First-principles data

r²SCAN predicts that an O atom (bonded to 2 In and 2 Ga; 3.91 Å from the defect) at interstitial H (charge +1; as a hydroxyl; nearest metals Ga at 2.4 Å, Ga at 2.4 Å, Ga at 2.7 Å, In at 3.1 Å and Ga at 3.1 Å) in amorphous In-Ga-Zn oxide (In:Ga:Zn = 1:4:1) (remark: not checked against measurements; a learned potential made the glass; without the cell's charged background, about 0.2 eV higher per unit of positive charge; with the core hole its sign may differ) has an initial-state ΔBE(O 1s) vs. the O mean in the defect-free film of 0.11 eV and a change in the atom's initial-state O 1s binding energy on introducing the defect of 0.14 eV.
r²SCAN gives an O atom (bonded to 2 In and 2 Zn; 3.86 Å from the defect) at an O vacancy (charge +2; the missing O was bonded to 1 In and 3 Zn; nearest metals Zn at 2.5 Å, In at 2.8 Å, Zn at 2.9 Å, Zn at 3.0 Å and Zn at 3.1 Å) in amorphous In-Zn oxide (In:Zn = 1:2) (remark: not checked against measurements; a learned potential made the glass; without the cell's charged background, about 0.2 eV higher per unit of positive charge; with the core hole its sign may differ) an initial-state ΔBE(O 1s) vs. the O mean in the defect-free film of 0.42 eV and a change in the atom's initial-state O 1s binding energy on introducing the defect of 0.09 eV.